First-principles data

DFT-HSE06 run on w-AlN, rhenium dopant on an aluminum site (Re(Al)), net magnetization 1 μB (q = +3), 2 μB (q = +2) finished: (2+/3+) thermodynamic transition level above the valence band edge = 0.59 eV, (2+/3+) thermodynamic transition level below the conduction band edge = 5.00 eV
DFT-HSE06 run on BiSbTe3 (space group P2/m), silicon dopant on a bismuth site (Si(Bi)), alloy with ordered site occupancies (remark: an unsure finite-size correction; spin-orbit coupling matters here, and is left out; this method missed its lab check) finished: (1-/1+) thermodynamic transition level above the valence band edge = 0.15 eV, (1-/1+) thermodynamic transition level below the conduction band edge = 0.48 eV
DD-RSH-CAM run on monoclinic HfO2, tungsten dopant on a hafnium site (W(Hf)) (remark: spin-orbit coupling matters here, and is left out; less sure for a partly filled d or f shell) finished: (3-/1-) thermodynamic transition level above the valence band edge = 6.18 eV, (3-/1-) thermodynamic transition level below the conduction band edge = 0.66 eV, (4-/3-) thermodynamic transition level above the valence band edge = 6.44 eV, (4-/3-) thermodynamic transition level below the conduction band edge = 0.40 eV
DD-RSH-CAM run on ordered In0.25Al0.75As (space group P-43m), chromium in an interstitial position (Cr(i)), alloy with ordered site occupancies (remark: a lower state may be missing; a less sure level; less sure for a partly filled d or f shell; a charge may not be stable; this method missed its lab check) finished: (1+/2+) thermodynamic transition level above the valence band edge = 0.20 eV, (1+/2+) thermodynamic transition level below the conduction band edge = 2.06 eV